Formula & Space group & Functional & Result \\
\hline
trigonal Se3 Ti2 & P3̄1c, trigonal & DFT-r2SCAN & Ti 3d partial density of states at the Fermi level per eV per Ti atom 0.70; Se 4p partial density of states at the Fermi level per eV per Se atom 0.048 \\
monoclinic B1 Fe1 H5 N1 O9 P2 & P2₁/c, monoclinic & DFT-HSE06 & calculated minimum direct energy gap 4.17 eV \\
Ca2ZrNbN4 & P2/m & DFT-r2SCAN & spectral width of the indefinite-permittivity range 0.00 eV; mean imaginary dielectric constant ε₂ due to interband transitions at wavelengths of 800 to 2500 nm 1.4 \\
HfTi5Fe4 & P4/mmm & DFT-r2SCAN & ε_1 at 633 nm 12; imaginary part of the relative permittivity at 633 nm 33 \\
monoclinic Cr1 Ni3 Pt1 & C2/m, monoclinic & DFT-r2SCAN & Cr 3d partial density of states at the Fermi level per eV per Cr atom 0.81; Ni 3d partial density of states at the Fermi level per eV per Ni atom 1.07; Pt 5d partial density of states at the Fermi level per eV per Pt atom 0.41 \\
cubic PbSnO₃ (lead metastannate) & Fd3̄m, cubic & DFT-r2SCAN & heat of formation -1.5 eV per atom \\
orthorhombic Co1 Mn3 & Immm, orthorhombic & DFT-r2SCAN & imaginary part of the interband dielectric function at 0.5 eV 41; imaginary part of the interband dielectric function at 0.75 eV 27; imaginary part of the interband dielectric function at 1 eV 24; imaginary part of the interband dielectric function at 1.25 eV 26; imaginary part of the interband dielectric function at 1.5 eV 24; imaginary part of the interband dielectric function at 2 eV 24 \\
monoclinic Sb1 Sc2 Se6 Tl3 & C2/m, monoclinic & r2SCAN+rVV10 & d_NN(Sc–Se) 2.73 Å; d_NN(Sb–Se) 2.84 Å; d_NN(Tl–Se) 3.20 Å \\